Computed values

Formula  Symmetry  Case  Functional  Remark  Computed energy gap [eV]  experiment
InNiMg  Pnma  (100)-oriented surface, thickness t = 4.3 Å  r2SCAN  -  0.00  -
HfCs₂BrCl₄I  I4mm  -  evGW0@r2SCAN  -  6.05  -
SrMgZnGa2  I-4m2  (100) surface, 6.5 Å film  HSE06  -  0.00  -
CaRhSi  P4/nmm  (100) surface, 4.1 Å film  r2SCAN  -  0.00  -
Zn₂Fr₂Te₃  C2/m  (010)-oriented surface, thickness t = 8.9 Å  HSE06  doubtful: the cells may differ in a second way, such as a distortion that only some of them made, so their differences needn't come from the stated change  2.47  -
NaMoF6  Fm-3m  (001) surface, 12.6 Å film  r2SCAN+rVV10  -  0.00  -
Sc₂Y₂La  P4/mbm  (101)-oriented surface, thickness t = 11.5 Å  vdW-DF3-opt1  -  0.00  -
AlAg₈  I4/mmm  (100)-oriented surface, thickness t = 17.1 Å  AM05  -  0.00  -
Pb₂K₂Ge₂O₇  P3̄  -  HISS  -  4.62  -
CsAlSe2  Ama2  -  N12-SX  -  3.74  -
Al₆SO₂Se₆  Imm2  -  HSE06  -  4.02  -
β-PbO₂  P4₂/mnm  (100)-oriented surface, thickness t = 5.0 Å  HSE06  -  1.87  bulk PbO2 (β, P42/mnm): optical gap 1.7 eV
Cu₅Co₂  Immm  (100)-oriented surface, thickness t = 3.7 Å  LDA  -  0.00  -
AsSeCl  P3m1  -  rVV10  -  0.96  -
AgBaSi  -  (112̄0)-oriented film, thickness t ≈ 11 Å (ordered-cell indices), Zn substitution at the outermost Ag sites  HSE06  -  0.00  -
Ga₂CuBa₈  C2/m  (110)-oriented surface, thickness t = 10.8 Å  r2SCAN  -  0.00  -
InNbO3  R-3  -  HSE12  -  1.27  -
Sn₄AuIr  -  (101)-oriented film, film thickness ~11 Å, {111}-oriented with respect to the parent cubic axes, In in place of the outermost Sn  LDA  -  0.00  -
SnPb₂CaS₄  P2/m  -  r2SCAN0  -  1.30  -
RhTa₄  -  (110)-oriented film, film thickness ~10 Å, {310}-oriented with respect to the parent cubic axes, V in place of the outermost Ta  TASK  -  0.00  -
Sn₂CdMgK₄  P6̄m2  (112̄0)-oriented surface, thickness t = 5.2 Å  PBEsol  -  0.28  -
Cu2RhSe4  P2/m  (001) surface, 11.4 Å film  r2SCAN  -  0.00  -
BaGa2Al4  -  (110) film, about 9 Å thick (on the ordered crystal's own axes), with Si for the outermost Ga  MS-B86bl  -  0.00  -
AgLi₃F₄  Pm3̄m  -  optB88-vdW  -  0.95  -